Simulation summary

VW2B2 [P4/mbm], Ga substituting for B, 1 in 12 by MS0 → near-Fermi-level density of states (DOS, window half-width ≈ 0.4 eV) 0.416 states/eV per atom
Fe$_{6}$Ni$_{2}$PdPt$_{3}$ [P4/mmm], Cr incorporated on the Fe sublattice (site 1 of 3), 16.7% Cr doping by DFT-LDA → near-Fermi-level density of states (DOS, window half-width ≈ 0.4 eV) 1.042 states/eV per atom, spin polarization ratio near the Fermi energy -19.89 %, total spin moment per cell 14.97 Bohr magnetons, highest spin moment of any atom 2.633 Bohr magnetons
Ca3YHf2As6 [C2/m], neutral Hf vacancy, 36-atom cell by HSE06 hybrid DFT → near-Fermi-level density of states (DOS, window half-width ≈ 0.4 eV) 0.349 states/eV per atom
ordered ScSe$_{0.8}$S$_{0.2}$ [I4/m] by DFT-LDA → near-Fermi-level density of states (DOS, window half-width ≈ 0.4 eV) 0.532 states/eV per atom
InLa$_{2}$Zn [P4/mmm] by r2SCAN+D3(BJ) → near-Fermi-level density of states (DOS, window half-width ≈ 0.4 eV) 0.804 states/eV per atom
Ga$_{7}$Ni$_{3}$ [Im-3m], Pt incorporated on the Ni sublattice, 1 in every 12 substituted by r2SCAN+rVV10 → near-Fermi-level density of states (DOS, window half-width ≈ 0.4 eV) 0.242 states/eV per atom
NpSi3 [P4/mmm], Ti substituting for Np, 1 in 8 by GAM → near-Fermi-level density of states (DOS, window half-width ≈ 0.4 eV) 0.993 states/eV per atom, spin polarization ratio near the Fermi energy 10.29 %, total spin moment per cell 3.442 Bohr magnetons, highest spin moment of any atom 3.097 Bohr magnetons
AgMo$_{9}$Pt$_{2}$ [P2/m], neutral vacancy on the Pt sublattice, simulation box of 24 atoms by r2SCAN+D3(BJ) → near-Fermi-level density of states (DOS, window half-width ≈ 0.4 eV) 0.763 states/eV per atom
La$_{2}$MgNi$_{3}$Sb$_{4}$ [P-4m2], neutral Mg antisite on the Sb site (site 3 of 3), simulation box of 30 atoms by r2SCAN+rVV10 → near-Fermi-level density of states (DOS, window half-width ≈ 0.4 eV) 0.384 states/eV per atom
Ni$_{2}$PdSn$_{4}$ [C2/m] by HSE06 hybrid DFT → near-Fermi-level density of states (DOS, window half-width ≈ 0.4 eV) 0.280 states/eV per atom
InAlTe3 [R3m], Sn substituting for Al, 1 in 7 by HSEsol → near-Fermi-level density of states (DOS, window half-width ≈ 0.4 eV) 0.173 states/eV per atom
ordered In$_{0.25}$Al$_{0.75}$BAs$_{2}$ [Cm] by MGGAC → near-Fermi-level density of states (DOS, window half-width ≈ 0.4 eV) 0.031 states/eV per atom
GaSb$_{3}$Zr$_{2}$ [P-4m2], Sn incorporated on the Ga sublattice, 1 in every 4 substituted by r2SCAN+SOC → near-Fermi-level density of states (DOS, window half-width ≈ 0.4 eV) 0.344 states/eV per atom
Sc5Si3 [P63/mcm] by SG4 → near-Fermi-level density of states (DOS, window half-width ≈ 0.4 eV) 0.702 states/eV per atom
NaO$_{4}$Pt$_{3}$ [Pm-3n], N incorporated on the O sublattice, 1 in every 16 substituted by MS-PBEl → near-Fermi-level density of states (DOS, window half-width ≈ 0.4 eV) 0.238 states/eV per atom
La$_{3}$O$_{3}$Sn [C2/m] by HSE03 (remark: doubtful: the average over energy may be far from the value at the Fermi level itself, and can even change the other way) → near-Fermi-level density of states (DOS, window half-width ≈ 0.4 eV) 0.185 states/eV per atom
B$_{3}$Ir$_{3}$Ni [R-3], neutral vacancy on the Ni sublattice, simulation box of 28 atoms by SOGGA → near-Fermi-level density of states (DOS, window half-width ≈ 0.4 eV) 0.394 states/eV per atom
MoRu6Co3 [P3m1], Au substituting for Ru (site 4 of 6), 16.7% Au by rVV10 → near-Fermi-level density of states (DOS, window half-width ≈ 0.4 eV) 1.094 states/eV per atom, spin polarization ratio near the Fermi energy -6.81 %, total spin moment per cell 3.457 Bohr magnetons, highest spin moment of any atom 1.356 Bohr magnetons
AuBi$_{2}$Cu$_{5}$Sn$_{4}$ [P3m1], Si incorporated on the Bi sublattice (next to 6 Cu), 1 in every 6 substituted by r2SCAN meta-GGA → near-Fermi-level density of states (DOS, window half-width ≈ 0.4 eV) 0.376 states/eV per atom
silver arsenate (Ag$_{3}$AsO$_{4}$) [P-43n], Cu incorporated on the As sublattice, 1 in every 4 substituted by r2SCAN meta-GGA (remark: doubtful) → near-Fermi-level density of states (DOS, window half-width ≈ 0.4 eV) 0.369 states/eV per atom, total spin moment per cell 4.002 Bohr magnetons, highest spin moment of any atom 0.929 Bohr magnetons
InSc$_{2}$Se [R-3m], Ga incorporated on the In sublattice, 1 in every 7 substituted by DFT-LDA → near-Fermi-level density of states (DOS, window half-width ≈ 0.4 eV) 0.516 states/eV per atom
VMo3Ge5Si3 [Pm] by DFT (PBEsol) → near-Fermi-level density of states (DOS, window half-width ≈ 0.4 eV) 0.266 states/eV per atom
PdPS [P213], neutral P interstitial, 24-atom cell by SOGGA11 → near-Fermi-level density of states (DOS, window half-width ≈ 0.4 eV) 0.438 states/eV per atom
MgRh$_{6}$Si$_{4}$ [P-6m2], Sb incorporated on the Si sublattice (9-fold site), 1 in every 12 substituted by DFT (PBEsol) → near-Fermi-level density of states (DOS, window half-width ≈ 0.4 eV) 0.377 states/eV per atom